Simulation summary

PBE predicts that AlScYN3 (P3m1, no. 156) has an enthalpy of formation of -1.46 eV per atom.
SevenNet-0 (machine-learned potential) gives Ge4SSeTe2 (C2/m) an enthalpy of formation of -0.13 eV per atom.
r2SCAN+rVV10 predicts that Ge2SeTe (Pmn21, no. 31) has an enthalpy of formation of -0.10 eV per atom.
PET-OMat-S (machine-learned potential) predicts that Pb3SnS2Te2 (P4/mmm) has an enthalpy of formation of -0.36 eV per atom.
WC gives yttrium monoaluminate (I4/mcm, no. 140) (remark: doubtful: it includes the strain energy of another functional's geometry) an enthalpy of formation of -3.38 eV per atom. In the lab, YAlO3 (perovskite, Pnma) shows a formation enthalpy of -1813.4 kJ/mol (298 K).
PBE gives LaYTi2O6 (P4/mmm) (remark: doubtful: it includes the strain energy of another functional's geometry) an enthalpy of formation of -3.04 eV per atom.
PBE gives TiZrBa2O6 (Amm2, no. 38) an enthalpy of formation of -3.19 eV per atom.
BLYP predicts that NaLaPb2O6 (I-42m) has an enthalpy of formation of -1.58 eV per atom.